Relaxed structures from a DFT study of MoCl5 adsorbed on bare rutile TiO2(110)

They can include metastable forms and reference structures, such as a clean host or a free molecule. Learned potentials proposed many of the starting structures, and made any amorphous part.

A slab (Cl5H12MoO78Ti36, net moment 1 μB), relaxed in r2SCAN+rVV10 with the first 54 atoms held:
132
Lattice="10.9719 0 0 3.3121 10.4601 0 0 0 31" pbc="T T F"
H 0.693 0.504 5
H 3.074 2.247 5
H 5.455 3.991 5
H 7.835 5.734 5
H 10.216 7.477 5
H 12.597 9.221 5
H 6.201 1.511 5.433
O 2.484 1.582 5.391
O 4.865 3.325 5.391
H 8.581 3.255 5.433
H 10.962 4.998 5.433
O 7.245 5.068 5.391
H 2.371 6.741 5.433
O 9.626 6.812 5.391
H 4.751 8.485 5.433
O 12.007 8.555 5.391
H 7.132 10.228 5.433
O 3.415 10.299 5.391
O 6.676 0.872 6.001
O 9.057 2.615 6.001
O 11.438 4.358 6.001
O 2.846 6.102 6.001
O 5.227 7.845 6.001
O 7.608 9.588 6.001
Ti 0 0 7.27
Ti 5.486 0 7.27
O 9.032 0.152 7.27
O 4.321 1.591 7.27
Ti 2.381 1.743 7.27
Ti 7.867 1.743 7.27
O 11.413 1.895 7.27
O 6.701 3.335 7.27
Ti 4.761 3.487 7.27
Ti 10.247 3.487 7.27
O 2.821 3.639 7.27
O 9.082 5.078 7.27
Ti 1.656 5.23 7.27
Ti 7.142 5.23 7.27
O 5.202 5.382 7.27
O 11.463 6.821 7.27
Ti 4.037 6.973 7.27
Ti 9.523 6.973 7.27
O 7.583 7.125 7.27
O 2.871 8.565 7.27
Ti 6.417 8.717 7.27
Ti 11.903 8.717 7.27
O 9.963 8.869 7.27
O 5.252 10.308 7.27
O 6.676 0.872 8.538
O 9.057 2.615 8.538
O 11.438 4.358 8.538
O 2.846 6.102 8.538
O 5.227 7.845 8.538
O 7.608 9.588 8.538
O 2.417 1.738 9.294
O 4.798 3.486 9.315
O 7.151 5.205 9.32
O 9.533 6.949 9.292
O 11.93 8.704 9.295
O 3.33 10.446 9.298
Ti 1.245 0.867 10.442
Ti 10.71 7.789 10.419
O 8.646 0.698 10.526
O 11.015 2.437 10.522
Ti 9.087 2.6 10.542
Ti 3.657 2.651 10.467
Ti 8.283 6.03 10.543
O 7.189 7.683 10.531
O 9.567 9.412 10.523
Ti 7.634 9.56 10.527
Ti 13.12 9.56 10.473
O 5.679 9.747 10.541
O 4.746 1.016 10.559
O 7.136 2.756 10.573
O 2.43 4.19 10.553
O 9.51 4.496 10.56
O 4.803 5.938 10.574
O 11.883 6.25 10.56
O 3.295 8.004 10.562
Ti 6.699 0.861 10.664
Ti 11.461 4.34 10.694
Ti 6.008 4.378 10.651
Ti 2.868 6.082 10.684
Ti 5.244 7.831 10.699
O 2.359 1.743 11.818
O 9.557 6.977 11.818
O 11.921 8.715 11.836
O 3.328 10.456 11.839
O 4.768 3.469 11.873
O 7.167 5.237 11.856
O 6.723 0.83 12.529
O 9.113 2.579 12.503
O 11.466 4.326 12.54
O 2.856 6.099 12.542
O 5.242 7.85 12.544
O 7.608 9.533 12.48
Ti 2.399 1.748 13.604
Ti 9.55 6.944 13.606
Ti 11.908 8.717 13.63
Ti 3.336 10.445 13.633
Ti 8.685 10.334 13.719
O 4.307 1.544 13.771
Ti 8.029 1.83 13.774
Ti 4.823 3.442 13.778
O 6.723 3.323 13.86
O 2.856 3.568 13.94
O 9.123 5.114 13.877
O 5.231 5.312 13.932
O 7.652 7.112 13.892
O 10.005 8.852 13.914
O 5.233 10.324 13.948
O 9.052 0.12 13.957
O 11.453 1.841 13.966
Ti 10.321 3.504 14.023
Ti 1.698 5.223 14.017
Ti 4.039 6.948 14.014
O 11.458 6.861 13.955
O 2.858 8.6 13.968
Ti 6.387 8.681 14.021
Ti 7.173 5.256 14.105
O 9.051 2.61 15.026
O 7.651 9.607 15.008
O 11.469 4.361 15.099
O 2.872 6.081 15.091
O 5.248 7.808 15.093
O 6.599 0.923 15.171
Cl 4.806 2.995 16.33
Cl 7.283 5.307 16.309
Mo 6.255 1.018 16.901
Cl 10.839 9.603 17.331
Cl 4.505 0.24 18.056
Cl 7.508 2.327 18.183

A slab (Cl5H12MoO78Ti36, net moment 1 μB), relaxed in r2SCAN+rVV10 with the first 54 atoms held:
132
Lattice="10.9719 0 0 3.3121 10.4601 0 0 0 31" pbc="T T F"
H 0.693 0.504 5
H 3.074 2.247 5
H 5.455 3.991 5
H 7.835 5.734 5
H 10.216 7.477 5
H 12.597 9.221 5
H 6.201 1.511 5.433
O 2.484 1.582 5.391
O 4.865 3.325 5.391
H 8.581 3.255 5.433
H 10.962 4.998 5.433
O 7.245 5.068 5.391
H 2.371 6.741 5.433
O 9.626 6.812 5.391
H 4.751 8.485 5.433
O 12.007 8.555 5.391
H 7.132 10.228 5.433
O 3.415 10.299 5.391
O 6.676 0.872 6.001
O 9.057 2.615 6.001
O 11.438 4.358 6.001
O 2.846 6.102 6.001
O 5.227 7.845 6.001
O 7.608 9.588 6.001
Ti 0 0 7.27
Ti 5.486 0 7.27
O 9.032 0.152 7.27
O 4.321 1.591 7.27
Ti 2.381 1.743 7.27
Ti 7.867 1.743 7.27
O 11.413 1.895 7.27
O 6.701 3.335 7.27
Ti 4.761 3.487 7.27
Ti 10.247 3.487 7.27
O 2.821 3.639 7.27
O 9.082 5.078 7.27
Ti 1.656 5.23 7.27
Ti 7.142 5.23 7.27
O 5.202 5.382 7.27
O 11.463 6.821 7.27
Ti 4.037 6.973 7.27
Ti 9.523 6.973 7.27
O 7.583 7.125 7.27
O 2.871 8.565 7.27
Ti 6.417 8.717 7.27
Ti 11.903 8.717 7.27
O 9.963 8.869 7.27
O 5.252 10.308 7.27
O 6.676 0.872 8.538
O 9.057 2.615 8.538
O 11.438 4.358 8.538
O 2.846 6.102 8.538
O 5.227 7.845 8.538
O 7.608 9.588 8.538
O 2.397 1.729 9.306
O 4.782 3.476 9.305
O 7.161 5.218 9.305
O 9.547 6.964 9.306
O 11.926 8.707 9.313
O 3.329 10.446 9.313
Ti 1.223 0.832 10.472
Ti 3.608 2.577 10.46
Ti 5.99 4.323 10.468
Ti 8.373 6.068 10.46
Ti 10.757 7.814 10.472
Ti 13.132 9.553 10.486
O 8.643 0.694 10.557
O 4.739 1.03 10.56
O 11.023 2.436 10.555
O 7.12 2.774 10.561
O 2.433 4.18 10.55
O 9.501 4.517 10.56
O 4.814 5.922 10.552
O 11.882 6.261 10.565
O 7.194 7.666 10.55
O 3.291 8.003 10.566
O 9.576 9.41 10.555
O 5.67 9.746 10.564
Ti 6.706 0.841 10.685
Ti 9.087 2.584 10.685
Ti 11.468 4.327 10.685
Ti 2.877 6.07 10.685
Ti 5.258 7.813 10.685
Ti 7.638 9.557 10.685
O 2.4 1.741 11.837
O 4.776 3.48 11.843
O 7.157 5.223 11.843
O 9.532 6.964 11.837
O 11.918 8.709 11.858
O 3.327 10.453 11.858
O 6.693 0.86 12.528
O 9.072 2.602 12.528
O 11.457 4.342 12.527
O 2.869 6.083 12.528
O 5.248 7.825 12.528
O 7.627 9.572 12.527
Ti 2.4 1.736 13.629
Ti 4.778 3.477 13.638
Ti 7.158 5.22 13.638
Ti 9.536 6.961 13.629
Ti 11.917 8.705 13.665
Ti 3.331 10.452 13.665
O 11.468 1.854 13.945
O 11.441 6.839 13.937
O 9.997 8.812 13.945
O 5.253 10.342 13.938
O 9.077 0.102 13.962
O 4.311 1.622 13.959
Ti 7.882 1.734 14.01
O 6.689 3.364 13.962
Ti 10.264 3.478 14.012
O 2.871 3.589 13.966
O 9.067 5.105 13.958
Ti 1.673 5.217 14.012
O 5.249 5.33 13.969
Ti 4.054 6.962 14.01
O 7.626 7.071 13.966
O 2.86 8.592 13.958
Ti 6.436 8.705 14.012
Ti 8.813 10.45 14.012
O 6.694 0.857 15.075
O 9.077 2.601 15.075
O 11.453 4.348 15.078
O 2.858 6.095 15.075
O 5.24 7.84 15.075
O 7.624 9.578 15.079
Cl 0.363 0.232 16.695
Cl 11.58 8.447 16.692
Cl 8.45 0.956 17.861
Cl 3.493 7.722 17.853
Mo 13.113 9.568 17.905
Cl 13.113 9.564 20.128

A slab (Cl5H12MoO78Ti36, net moment 1 μB), relaxed in r2SCAN+rVV10 with the first 54 atoms held:
132
Lattice="10.9719 0 0 3.3121 10.4601 0 0 0 31" pbc="T T F"
H 0.693 0.504 5
H 3.074 2.247 5
H 5.455 3.991 5
H 7.835 5.734 5
H 10.216 7.477 5
H 12.597 9.221 5
H 6.201 1.511 5.433
O 2.484 1.582 5.391
O 4.865 3.325 5.391
H 8.581 3.255 5.433
H 10.962 4.998 5.433
O 7.245 5.068 5.391
H 2.371 6.741 5.433
O 9.626 6.812 5.391
H 4.751 8.485 5.433
O 12.007 8.555 5.391
H 7.132 10.228 5.433
O 3.415 10.299 5.391
O 6.676 0.872 6.001
O 9.057 2.615 6.001
O 11.438 4.358 6.001
O 2.846 6.102 6.001
O 5.227 7.845 6.001
O 7.608 9.588 6.001
Ti 0 0 7.27
Ti 5.486 0 7.27
O 9.032 0.152 7.27
O 4.321 1.591 7.27
Ti 2.381 1.743 7.27
Ti 7.867 1.743 7.27
O 11.413 1.895 7.27
O 6.701 3.335 7.27
Ti 4.761 3.487 7.27
Ti 10.247 3.487 7.27
O 2.821 3.639 7.27
O 9.082 5.078 7.27
Ti 1.656 5.23 7.27
Ti 7.142 5.23 7.27
O 5.202 5.382 7.27
O 11.463 6.821 7.27
Ti 4.037 6.973 7.27
Ti 9.523 6.973 7.27
O 7.583 7.125 7.27
O 2.871 8.565 7.27
Ti 6.417 8.717 7.27
Ti 11.903 8.717 7.27
O 9.963 8.869 7.27
O 5.252 10.308 7.27
O 6.676 0.872 8.538
O 9.057 2.615 8.538
O 11.438 4.358 8.538
O 2.846 6.102 8.538
O 5.227 7.845 8.538
O 7.608 9.588 8.538
O 2.412 1.746 9.286
O 4.782 3.478 9.31
O 7.149 5.208 9.289
O 9.559 6.968 9.287
O 11.924 8.707 9.308
O 3.317 10.44 9.288
Ti 1.208 0.863 10.37
Ti 8.352 6.091 10.372
O 11.025 2.458 10.531
O 2.42 4.2 10.546
Ti 11.441 4.341 10.537
O 9.52 4.512 10.543
O 4.802 5.941 10.546
O 7.179 7.672 10.516
Ti 5.251 7.843 10.509
O 5.67 9.733 10.527
O 8.641 0.712 10.558
O 4.739 1.013 10.564
Ti 3.655 2.627 10.569
O 7.136 2.768 10.57
Ti 5.926 4.305 10.578
Ti 2.851 6.083 10.603
O 11.895 6.244 10.557
Ti 10.772 7.891 10.57
O 3.302 7.989 10.557
O 9.557 9.416 10.553
Ti 13.056 9.548 10.577
Ti 6.697 0.865 10.669
Ti 9.071 2.604 10.697
Ti 7.623 9.578 10.671
O 0.032 0.01 11.821
O 2.368 1.734 11.815
O 4.777 3.477 11.838
O 7.177 5.237 11.823
O 9.528 6.943 11.816
O 11.916 8.712 11.836
O 6.694 0.858 12.524
O 9.092 2.615 12.548
O 11.442 4.338 12.527
O 5.279 7.86 12.482
O 7.6 9.556 12.53
O 2.86 6.088 12.565
Ti 2.394 1.742 13.598
Ti 7.153 5.228 13.613
Ti 4.133 7.029 13.602
Ti 9.548 6.957 13.6
Ti 3.33 10.448 13.608
Ti 12.489 5.104 13.79
O 9.098 0.122 13.921
O 4.287 1.591 13.86
O 6.716 3.378 13.917
O 2.834 3.626 13.89
O 5.23 5.372 13.862
O 11.48 6.809 13.894
O 7.636 7.093 13.925
O 2.894 8.566 13.864
O 9.978 8.807 13.872
O 5.254 10.337 13.925
Ti 5.531 0.01 13.972
Ti 7.875 1.728 13.998
O 11.448 1.845 13.952
Ti 10.211 3.439 14.049
O 9.067 5.099 13.95
Ti 6.512 8.764 14.001
Ti 4.776 3.468 14.076
Ti 11.911 8.706 14.091
O 5.218 7.811 15.019
O 6.686 0.858 15.06
O 9.048 2.587 15.108
O 11.469 4.358 15.051
O 7.639 9.59 15.081
O 3.155 6.291 15.391
Cl 4.689 3.363 16.293
Cl 11.801 8.664 16.305
Mo 4.222 6.992 16.614
Cl 6.265 6.164 17.163
Cl 3.998 9.137 17.297
Cl 3.234 6.165 18.481

A slab (Cl5H12MoO78Ti36, net moment 1 μB), relaxed in r2SCAN+rVV10 with the first 54 atoms held:
132
Lattice="10.9719 0 0 3.3121 10.4601 0 0 0 31" pbc="T T F"
H 0.693 0.504 5
H 3.074 2.247 5
H 5.455 3.991 5
H 7.835 5.734 5
H 10.216 7.477 5
H 12.597 9.221 5
H 6.201 1.511 5.433
O 2.484 1.582 5.391
O 4.865 3.325 5.391
H 8.581 3.255 5.433
H 10.962 4.998 5.433
O 7.245 5.068 5.391
H 2.371 6.741 5.433
O 9.626 6.812 5.391
H 4.751 8.485 5.433
O 12.007 8.555 5.391
H 7.132 10.228 5.433
O 3.415 10.299 5.391
O 6.676 0.872 6.001
O 9.057 2.615 6.001
O 11.438 4.358 6.001
O 2.846 6.102 6.001
O 5.227 7.845 6.001
O 7.608 9.588 6.001
Ti 0 0 7.27
Ti 5.486 0 7.27
O 9.032 0.152 7.27
O 4.321 1.591 7.27
Ti 2.381 1.743 7.27
Ti 7.867 1.743 7.27
O 11.413 1.895 7.27
O 6.701 3.335 7.27
Ti 4.761 3.487 7.27
Ti 10.247 3.487 7.27
O 2.821 3.639 7.27
O 9.082 5.078 7.27
Ti 1.656 5.23 7.27
Ti 7.142 5.23 7.27
O 5.202 5.382 7.27
O 11.463 6.821 7.27
Ti 4.037 6.973 7.27
Ti 9.523 6.973 7.27
O 7.583 7.125 7.27
O 2.871 8.565 7.27
Ti 6.417 8.717 7.27
Ti 11.903 8.717 7.27
O 9.963 8.869 7.27
O 5.252 10.308 7.27
O 6.676 0.872 8.538
O 9.057 2.615 8.538
O 11.438 4.358 8.538
O 2.846 6.102 8.538
O 5.227 7.845 8.538
O 7.608 9.588 8.538
O 2.417 1.738 9.292
O 4.799 3.483 9.32
O 7.147 5.207 9.316
O 9.533 6.949 9.294
O 11.927 8.706 9.298
O 3.333 10.443 9.295
Ti 1.259 0.873 10.419
Ti 10.717 7.806 10.442
O 8.639 0.692 10.526
Ti 6.69 0.847 10.542
O 11.026 2.445 10.523
Ti 3.67 2.653 10.543
O 2.42 4.19 10.531
Ti 11.467 4.334 10.527
Ti 8.288 6.044 10.466
O 11.879 6.253 10.541
O 9.578 9.419 10.522
Ti 13.128 9.57 10.473
O 4.757 1.016 10.56
O 7.133 2.753 10.573
O 9.513 4.506 10.559
O 4.803 5.939 10.574
O 7.186 7.673 10.553
O 3.289 8 10.562
O 5.68 9.743 10.56
Ti 9.068 2.6 10.664
Ti 5.93 4.326 10.651
Ti 2.864 6.09 10.699
Ti 5.248 7.829 10.684
Ti 7.627 9.568 10.694
O 2.381 1.722 11.818
O 9.543 7.004 11.818
O 11.916 8.71 11.839
O 3.322 10.453 11.837
O 4.761 3.475 11.855
O 7.17 5.228 11.873
O 6.705 0.816 12.504
O 9.094 2.566 12.53
O 11.502 4.349 12.479
O 2.848 6.098 12.544
O 5.237 7.843 12.542
O 7.64 9.56 12.54
Ti 0.011 0.005 13.631
Ti 2.414 1.718 13.606
Ti 9.526 6.966 13.603
Ti 11.923 8.699 13.633
Ti 10.413 3.564 13.718
Ti 7.746 1.623 13.775
O 9.144 5.086 13.771
Ti 7.18 5.168 13.777
O 4.287 1.572 13.877
O 11.428 1.859 13.914
O 6.719 3.32 13.861
O 2.825 3.578 13.892
O 5.273 5.342 13.932
O 11.465 6.854 13.948
O 7.652 7.08 13.939
O 9.069 0.132 13.957
Ti 1.711 5.256 14.021
Ti 4.072 6.972 14.014
O 2.854 8.597 13.968
Ti 6.424 8.683 14.017
O 10.016 8.823 13.966
O 5.228 10.333 13.955
Ti 8.771 10.404 14.023
Ti 4.74 3.475 14.106
O 6.695 0.884 15.027
O 11.418 4.331 15.008
O 2.887 6.079 15.093
O 5.25 7.823 15.091
O 7.607 9.568 15.099
O 9.045 2.714 15.172
Cl 4.659 3.383 16.31
Cl 7.612 5.05 16.329
Mo 9.064 3.075 16.9
Cl 10.472 1.302 17.332
Cl 10.331 4.513 18.055
Cl 7.44 2.274 18.184

A slab (Cl5H12MoO78Ti36, net moment 1 μB), relaxed in r2SCAN+rVV10 with the first 54 atoms held:
132
Lattice="10.9719 0 0 3.3121 10.4601 0 0 0 31" pbc="T T F"
H 0.693 0.504 5
H 3.074 2.247 5
H 5.455 3.991 5
H 7.835 5.734 5
H 10.216 7.477 5
H 12.597 9.221 5
H 6.201 1.511 5.433
O 2.484 1.582 5.391
O 4.865 3.325 5.391
H 8.581 3.255 5.433
H 10.962 4.998 5.433
O 7.245 5.068 5.391
H 2.371 6.741 5.433
O 9.626 6.812 5.391
H 4.751 8.485 5.433
O 12.007 8.555 5.391
H 7.132 10.228 5.433
O 3.415 10.299 5.391
O 6.676 0.872 6.001
O 9.057 2.615 6.001
O 11.438 4.358 6.001
O 2.846 6.102 6.001
O 5.227 7.845 6.001
O 7.608 9.588 6.001
Ti 0 0 7.27
Ti 5.486 0 7.27
O 9.032 0.152 7.27
O 4.321 1.591 7.27
Ti 2.381 1.743 7.27
Ti 7.867 1.743 7.27
O 11.413 1.895 7.27
O 6.701 3.335 7.27
Ti 4.761 3.487 7.27
Ti 10.247 3.487 7.27
O 2.821 3.639 7.27
O 9.082 5.078 7.27
Ti 1.656 5.23 7.27
Ti 7.142 5.23 7.27
O 5.202 5.382 7.27
O 11.463 6.821 7.27
Ti 4.037 6.973 7.27
Ti 9.523 6.973 7.27
O 7.583 7.125 7.27
O 2.871 8.565 7.27
Ti 6.417 8.717 7.27
Ti 11.903 8.717 7.27
O 9.963 8.869 7.27
O 5.252 10.308 7.27
O 6.676 0.872 8.538
O 9.057 2.615 8.538
O 11.438 4.358 8.538
O 2.846 6.102 8.538
O 5.227 7.845 8.538
O 7.608 9.588 8.538
O 2.393 1.725 9.312
O 4.778 3.473 9.303
O 7.162 5.22 9.304
O 9.542 6.962 9.303
O 11.931 8.71 9.306
O 3.337 10.45 9.316
Ti 1.224 0.833 10.502
Ti 3.598 2.57 10.466
Ti 5.984 4.32 10.457
O 4.812 5.922 10.548
Ti 8.373 6.066 10.466
O 7.195 7.666 10.549
Ti 10.758 7.816 10.454
O 9.577 9.411 10.547
Ti 13.146 9.562 10.483
O 8.642 0.695 10.553
O 4.74 1.028 10.562
O 11.023 2.439 10.558
O 7.119 2.773 10.555
O 2.431 4.18 10.552
O 9.5 4.519 10.555
O 11.882 6.261 10.556
O 3.292 8.002 10.568
O 5.672 9.744 10.574
Ti 6.706 0.841 10.679
Ti 9.086 2.584 10.676
Ti 11.468 4.329 10.677
Ti 2.876 6.071 10.685
Ti 5.259 7.811 10.685
Ti 7.639 9.555 10.683
O 4.78 3.484 11.835
O 7.156 5.224 11.842
O 9.538 6.967 11.841
O 11.911 8.703 11.838
O 2.404 1.742 11.85
O 3.319 10.452 11.863
O 6.695 0.858 12.527
O 9.067 2.61 12.521
O 11.449 4.357 12.526
O 2.863 6.082 12.531
O 5.254 7.811 12.529
O 7.642 9.562 12.528
Ti 4.777 3.479 13.626
Ti 7.155 5.221 13.634
Ti 9.54 6.966 13.634
Ti 11.923 8.703 13.629
Ti 2.399 1.727 13.664
Ti 3.328 10.457 13.696
O 9.056 0.094 13.933
O 4.328 1.626 13.936
O 11.462 1.857 13.915
O 2.877 3.598 13.942
O 2.848 8.578 13.933
O 5.25 10.326 13.894
Ti 7.874 1.73 14.001
O 6.694 3.367 13.96
Ti 10.259 3.486 13.983
O 9.069 5.107 13.967
Ti 1.674 5.218 14.013
O 5.252 5.333 13.97
O 11.444 6.843 13.965
Ti 4.053 6.962 14.012
O 7.63 7.073 13.974
Ti 6.436 8.7 14.006
O 10.007 8.813 13.971
Ti 8.817 10.444 14.009
O 6.694 0.864 15.077
O 9.086 2.594 15.065
O 11.458 4.322 15.079
O 2.86 6.088 15.08
O 5.234 7.849 15.076
O 7.613 9.591 15.076
Cl 2.623 1.719 16.5
Cl 14.244 10.407 16.462
Cl 10.158 2.916 17.825
Mo 0.865 1.541 17.932
Cl 2.123 2.759 19.396
Cl 4.019 10.394 19.481

A slab (Cl5H12MoO78Ti36, net moment 1 μB), relaxed in r2SCAN+rVV10 with the first 54 atoms held:
132
Lattice="10.9719 0 0 3.3121 10.4601 0 0 0 31" pbc="T T F"
H 0.693 0.504 5
H 3.074 2.247 5
H 5.455 3.991 5
H 7.835 5.734 5
H 10.216 7.477 5
H 12.597 9.221 5
H 6.201 1.511 5.433
O 2.484 1.582 5.391
O 4.865 3.325 5.391
H 8.581 3.255 5.433
H 10.962 4.998 5.433
O 7.245 5.068 5.391
H 2.371 6.741 5.433
O 9.626 6.812 5.391
H 4.751 8.485 5.433
O 12.007 8.555 5.391
H 7.132 10.228 5.433
O 3.415 10.299 5.391
O 6.676 0.872 6.001
O 9.057 2.615 6.001
O 11.438 4.358 6.001
O 2.846 6.102 6.001
O 5.227 7.845 6.001
O 7.608 9.588 6.001
Ti 0 0 7.27
Ti 5.486 0 7.27
O 9.032 0.152 7.27
O 4.321 1.591 7.27
Ti 2.381 1.743 7.27
Ti 7.867 1.743 7.27
O 11.413 1.895 7.27
O 6.701 3.335 7.27
Ti 4.761 3.487 7.27
Ti 10.247 3.487 7.27
O 2.821 3.639 7.27
O 9.082 5.078 7.27
Ti 1.656 5.23 7.27
Ti 7.142 5.23 7.27
O 5.202 5.382 7.27
O 11.463 6.821 7.27
Ti 4.037 6.973 7.27
Ti 9.523 6.973 7.27
O 7.583 7.125 7.27
O 2.871 8.565 7.27
Ti 6.417 8.717 7.27
Ti 11.903 8.717 7.27
O 9.963 8.869 7.27
O 5.252 10.308 7.27
O 6.676 0.872 8.538
O 9.057 2.615 8.538
O 11.438 4.358 8.538
O 2.846 6.102 8.538
O 5.227 7.845 8.538
O 7.608 9.588 8.538
O 0.03 0.003 9.294
O 2.415 1.746 9.315
O 4.763 3.471 9.32
O 7.146 5.213 9.293
O 9.542 6.969 9.295
O 11.919 8.706 9.298
Ti 8.304 6.08 10.42
Ti 13.133 9.604 10.442
O 8.645 0.703 10.529
Ti 1.274 0.91 10.467
O 11.011 2.449 10.547
Ti 9.059 2.616 10.528
O 7.133 2.764 10.543
Ti 5.893 4.299 10.544
O 9.499 4.511 10.536
O 4.795 5.94 10.548
Ti 2.866 6.101 10.542
O 11.884 6.263 10.538
O 7.184 7.673 10.549
Ti 10.721 7.841 10.473
O 3.286 7.997 10.534
O 4.75 1.017 10.585
O 2.419 4.203 10.561
O 9.575 9.415 10.551
O 5.678 9.743 10.565
Ti 6.692 0.859 10.699
Ti 3.634 2.626 10.65
Ti 11.456 4.352 10.664
Ti 5.24 7.845 10.694
Ti 7.62 9.582 10.684
O 7.17 5.241 11.818
O 9.542 6.969 11.837
O 11.919 8.712 11.84
O 3.32 10.419 11.818
O 2.382 1.733 11.873
O 4.793 3.486 11.856
O 6.712 0.848 12.544
O 9.029 2.596 12.48
O 11.438 4.38 12.53
O 2.854 6.13 12.504
O 5.231 7.846 12.54
O 7.633 9.563 12.542
Ti 7.142 5.236 13.606
Ti 9.546 6.949 13.631
Ti 11.918 8.714 13.634
Ti 3.342 10.447 13.604
Ti 10.115 3.387 13.718
Ti 2.377 1.786 13.778
O 11.385 1.866 13.775
Ti 1.81 5.327 13.775
O 4.284 1.609 13.928
O 6.732 3.374 13.887
O 2.839 3.632 13.865
O 9.101 5.093 13.908
O 5.27 5.379 13.882
O 5.217 10.332 13.935
O 9.064 0.098 13.955
Ti 7.845 1.695 14.021
O 11.46 6.819 13.952
Ti 4.098 7.007 14.024
O 7.641 7.078 13.961
O 2.853 8.588 13.96
Ti 6.444 8.729 14.017
O 10.015 8.814 13.974
Ti 8.797 10.439 14.014
Ti 4.818 3.475 14.105
O 9.108 2.623 15.008
O 2.86 6.069 15.027
O 6.668 0.874 15.093
O 5.259 7.846 15.099
O 7.617 9.591 15.091
O 11.484 4.238 15.173
Cl 1.947 1.9 16.331
Cl 4.901 3.562 16.309
Mo 11.463 3.873 16.9
Cl 10.051 5.644 17.332
Cl 10.196 2.432 18.052
Cl 2.113 4.677 18.186

A slab (Cl5H12MoO78Ti36, net moment 1 μB), relaxed in r2SCAN+rVV10 with the first 54 atoms held:
132
Lattice="10.9719 0 0 3.3121 10.4601 0 0 0 31" pbc="T T F"
H 0.693 0.504 5
H 3.074 2.247 5
H 5.455 3.991 5
H 7.835 5.734 5
H 10.216 7.477 5
H 12.597 9.221 5
H 6.201 1.511 5.433
O 2.484 1.582 5.391
O 4.865 3.325 5.391
H 8.581 3.255 5.433
H 10.962 4.998 5.433
O 7.245 5.068 5.391
H 2.371 6.741 5.433
O 9.626 6.812 5.391
H 4.751 8.485 5.433
O 12.007 8.555 5.391
H 7.132 10.228 5.433
O 3.415 10.299 5.391
O 6.676 0.872 6.001
O 9.057 2.615 6.001
O 11.438 4.358 6.001
O 2.846 6.102 6.001
O 5.227 7.845 6.001
O 7.608 9.588 6.001
Ti 0 0 7.27
Ti 5.486 0 7.27
O 9.032 0.152 7.27
O 4.321 1.591 7.27
Ti 2.381 1.743 7.27
Ti 7.867 1.743 7.27
O 11.413 1.895 7.27
O 6.701 3.335 7.27
Ti 4.761 3.487 7.27
Ti 10.247 3.487 7.27
O 2.821 3.639 7.27
O 9.082 5.078 7.27
Ti 1.656 5.23 7.27
Ti 7.142 5.23 7.27
O 5.202 5.382 7.27
O 11.463 6.821 7.27
Ti 4.037 6.973 7.27
Ti 9.523 6.973 7.27
O 7.583 7.125 7.27
O 2.871 8.565 7.27
Ti 6.417 8.717 7.27
Ti 11.903 8.717 7.27
O 9.963 8.869 7.27
O 5.252 10.308 7.27
O 6.676 0.872 8.538
O 9.057 2.615 8.538
O 11.438 4.358 8.538
O 2.846 6.102 8.538
O 5.227 7.845 8.538
O 7.608 9.588 8.538
O 2.394 1.726 9.306
O 4.782 3.476 9.303
O 7.161 5.218 9.304
O 9.547 6.964 9.303
O 11.932 8.71 9.312
O 3.329 10.444 9.316
Ti 1.214 0.829 10.483
Ti 3.601 2.576 10.454
O 2.431 4.178 10.546
Ti 5.988 4.324 10.466
O 4.814 5.922 10.548
Ti 8.375 6.072 10.457
O 7.196 7.667 10.548
Ti 10.762 7.821 10.466
Ti 13.137 9.556 10.502
O 8.641 0.694 10.558
O 4.739 1.029 10.557
O 11.023 2.438 10.552
O 7.119 2.774 10.556
O 9.501 4.518 10.556
O 11.883 6.259 10.562
O 3.292 8.001 10.574
O 9.576 9.411 10.551
O 5.672 9.744 10.568
Ti 6.704 0.842 10.678
Ti 9.086 2.586 10.677
Ti 11.467 4.33 10.68
Ti 2.877 6.07 10.683
Ti 5.259 7.813 10.685
Ti 7.637 9.559 10.685
O 2.404 1.741 11.838
O 4.776 3.479 11.842
O 7.157 5.223 11.842
O 9.532 6.964 11.835
O 0.018 0 11.863
O 11.91 8.704 11.85
O 6.685 0.867 12.526
O 9.069 2.61 12.521
O 11.455 4.342 12.527
O 2.872 6.068 12.528
O 5.262 7.815 12.529
O 7.633 9.573 12.531
Ti 2.401 1.729 13.629
Ti 4.776 3.475 13.634
Ti 7.159 5.223 13.634
Ti 9.538 6.964 13.626
Ti 11.927 8.702 13.663
Ti 3.323 10.451 13.695
O 9.066 0.101 13.916
O 11.473 1.862 13.933
O 11.44 6.832 13.935
O 2.867 8.58 13.892
O 9.997 8.811 13.943
O 5.26 10.341 13.932
O 4.318 1.623 13.965
Ti 7.877 1.739 13.983
O 6.69 3.364 13.967
Ti 10.27 3.483 14.001
O 2.874 3.588 13.971
O 9.065 5.103 13.961
Ti 1.679 5.215 14.008
O 5.25 5.329 13.974
Ti 4.06 6.958 14.005
O 7.626 7.07 13.97
Ti 6.436 8.706 14.012
Ti 8.817 10.447 14.013
O 6.717 0.848 15.079
O 9.081 2.588 15.066
O 11.453 4.347 15.077
O 2.854 6.105 15.075
O 5.233 7.847 15.076
O 7.628 9.579 15.08
Cl 0.085 0.02 16.459
Cl 11.874 8.477 16.5
Cl 8.458 1.646 17.827
Mo 12.581 10.094 17.933
Cl 11.053 9.251 19.405
Cl 3.197 9.764 19.476
